Simulation summary

HSE06+D3(BJ) run on SeO2Cl2 (Fdd2, no. 43) finished: calculated direct band gap = 4.350 eV
DFT (LDA) run on MnCoGe (I4mm, no. 107) finished: volume per atom = 11.2 Å3/atom
EAM (force field) run on MgNi2 (Fd-3m, no. 227) finished: Voigt–Reuss–Hill shear modulus = 47.11 GPa, VRH Young's modulus = 125.8 GPa, c11 = 180.2 GPa, c12 = 100.6 GPa, c44 = 52.75 GPa, ν (Hill average) = 0.335
r2SCAN+rVV10 run on Ca2VO4 (I4/mmm) (remark: doubtful: it includes the strain energy of another functional's geometry) finished: formation energy from the elements = -3.14 eV atom⁻¹
DFT-PBEsol run on LiTaSe3 (R3c, no. 161) (remark: without LO-TO splitting) finished: highest optical phonon frequency at Γ = 311 1/cm
DFT-PBEsol run on LuMnOTe2 (C2/m, no. 12) finished: formation energy from the elements = -1.40 eV atom⁻¹
SevenNet-l3i5 (machine-learned potential) run on Rb2GeSe2O8 (R-3m, no. 166) finished: bulk modulus K = 40 GPa
DFT-r2SCAN run on In2AlSb3 (Imm2, no. 44) finished: mh* (harmonic average over directions) = 0.098 m_e
PET-OMAD-S (machine-learned potential) run on Ta2NbAl5 (I4/mmm, no. 139) finished: formation energy from the elements = -0.28 eV atom⁻¹
PET-OMat-S (machine-learned potential) run on Ba2GaSe4 (P21/c, no. 14) finished: volume per atom = 32.0 Å3/atom
PET-OMat-S (machine-learned potential) run on CoPd2IrGe8 (C2, no. 5) finished: volume per atom = 16.8 Å3/atom
BEEF-vdW run on Mn4AuSn5 (P4/mmm, no. 123) finished: magnetic moment = 1.09 μ_B/atom